DFT results

monoclinic zirconium(IV) oxide (P2_1/c), vanadium at the zirconium position, lowest formation energy configuration for each q
functional: DFT (r2SCAN)
remark: not checked against measurements
transition level above valence band (0/-1): 2.11 eV
pressure coefficient of the transition level's height above the valence band (0/-1): 18 meV/GPa
pressure coefficient of the transition level's depth below the conduction band (0/-1): -18 meV/GPa

α-diantimony tritelluride, carbon at the antimony position
functional: hybrid DFT (HSE06)
remark: an unsure finite-size correction; spin-orbit coupling matters here, and is left out; a charge may not be stable; this method missed its lab check
transition level above valence band (+1/0): 0.16 eV
transition level above valence band (0/-1): 0.30 eV